When FeCo5Al4 (P4/mmm) is calculated with PBEsol, the orbital moment of the most magnetic element is 0.050 μB, the Poisson's ratio (Hill average) is 0.264, the longitudinal speed of sound in a polycrystal is 7.125 km/s, the transverse speed of sound in a polycrystal is 4.037 km/s and the elastic Debye temperature is 596.9 K. We ran r2SCAN on Ni<sub>7</sub>Sn (P-6m2) (remark: doubtful) and found that its orbital moment of the most magnetic element is 0.043 μB. We ran PBEsol on Ti<sub>2</sub>FeCo (P4/mmm) and found that its orbital moment of the most magnetic element is 0.022 μB. We ran WC on CoPt<sub>3</sub> (Pm-3m) and found that its orbital moment of the most magnetic element is 0.055 μB. We ran WC on Co<sub>2</sub>GaGe (Fm-3m) (+1.5% [111] uniaxial strain) and found that its orbital moment of the most magnetic element is 0.027 μB. When Cr<sub>3</sub>Co (Pm-3n) (+1.6% [001] uniaxial strain) is calculated with r2SCAN (remark: doubtful), the orbital moment of the most magnetic element is 0.063 μB, the energy relative to the unstrained cell is 3.946 meV/atom and the uniaxial stress, positive in tension is 6.918 GPa. When CoPd (R-3m) (pressurized to 9 GPa) is calculated with LDA, the orbital moment of the most magnetic element is 0.108 μB. When Co<sub>3</sub>Ga (Pm-3m) (biaxial ε<sub>∥</sub> = -1%, (001) plane) is calculated with WC, the orbital moment of the most magnetic element is 0.096 μB.